First-principles data

melt-quenched amorphous Si2N2O, vanadium replacing Si, mean over sites, Fermi level at the valence band's top, against bcc V and Si by r²SCAN (remark: the same calculation in HSE06 failed its lab check in oxides; a learned potential made the glass) → formation energy E^f[X^q] at q = +1 0.69 eV, formation energy E^f[X^q] at q = 0 1.08 eV, formation energy E^f[X^q] at q = -1 2.98 eV, formation energy E^f[X^q] at q = -2 6.46 eV
melt-quenched amorphous B0.63N0.37:H (27 at.% H, 2.363 g/cm3) by r2SCAN+rVV10 (remark: a learned potential made the glass; the glass is under strong stress) → Cahill-Pohl minimum thermal conductivity at 300 K 2.0 W m⁻¹ K⁻¹, high-T Cahill-Watson-Pohl minimum thermal conductivity 4.1 W m⁻¹ K⁻¹, longitudinal elastic wave speed 11.5 km s⁻¹, vT 6.74 km s⁻¹
melt-quenched amorphous SiBON (28.8 at.% Si, 7.7 at.% B, 52.1 at.% O and 11.4 at.% N) by r2SCAN+rVV10 (remark: a learned potential made the glass) → mean Z*_B 2.14 e, mean Z*_N -1.94 e, mean Z*_O -1.66 e, mean Z*_Si 3.20 e
melt-quenched amorphous tin aluminum oxide (Sn0.72Al0.28O1.86) by r2SCAN+rVV10 (remark: a learned potential made the glass) → mean Z*_Al 2.96 e, mean Z*_O -2.03 e, mean Z*_Sn 4.07 e